We ran r²SCAN+rVV10 on a Si atom (in C3H9Si; bonded to 3 C, and to N of the surface) of the adsorbed product of the step N-H* + SiMe3(NMe2) → N-SiMe3* + HNMe2 on β-Si3N4(10-10) (4.5 NH2/nm², 4.5 NH/nm²) (0.76 nm⁻² coverage) (remark: the product may have lower forms) and found that its shortest Si–C bond length is 1.87 Å, its maximum Si–C bond length is 1.88 Å, its adsorbate–substrate bond distance d(Si–N) is 1.74 Å and its vertical distance above the highest heavy atom of the adsorbate-free surface is 1.4 Å.
We ran r²SCAN+rVV10 on a Si atom (in C3H9Si; bonded to 3 C, and to 3 W of the surface) of reacted SiHMe3 (split into C3H9Si (on W) and H (on W)) on adsorbate-free W (110) facet (0.88 nm⁻² coverage) (remark: other products may be lower) and found that its shortest Si–C bond length is 1.89 Å, its maximum Si–C bond length is 1.92 Å, its smallest r(Si–W) to a substrate atom is 2.62 Å, its longest Si–W bond length to the surface is 2.77 Å and its vertical distance above the highest heavy atom of the adsorbate-free surface is 2.2 Å.
We ran r²SCAN+rVV10 on a Si atom (bonded to 2 C and 2 N, and to O of the surface) of intact adsorbed SiMe2(NMe2)2 on Mo(110)-(2×1)-O (θ = 1/2, 3-fold hollow sites) (0.89 nm⁻² coverage) and found that its shortest Si–C bond length is 1.88 Å, its maximum Si–C bond length is 1.91 Å, its shortest Si–N bond length is 1.92 Å, its maximum Si–N bond length is 1.93 Å, its adsorbate–substrate bond distance d(Si–O) is 1.91 Å and its vertical distance above the highest heavy atom of the adsorbate-free surface is 1.9 Å.